Simulation summary

HSEsol predicts that Cd6S2SeTe3 (space group Cm) (-2% biaxial strain in the (001) plane) has a calculated smallest direct gap of 1.061 eV.
DFT-PBEsol predicts that LuPo (space group P63/mmc) has a density of states within about 0.2 eV of the Fermi level of 0.705 states/eV per atom, a shear modulus (Hill average) of 26.89 GPa, a Young's modulus (Hill average) of 69.79 GPa, an elastic constant C11 of 86.59 GPa, an elastic constant C12 of 39.61 GPa and an elastic constant C13 of 42.76 GPa.
DFT-r2SCAN predicts that Na2CuSbS4 (space group Amm2) (+3% biaxial strain in the (001) plane) has a calculated band gap of 0.00 eV.
DFT-r2SCAN gives Hf3CoNi2Si3 (space group P3m1) (+3% uniaxial strain along [0001]) a mean transverse strain of -0.939 %.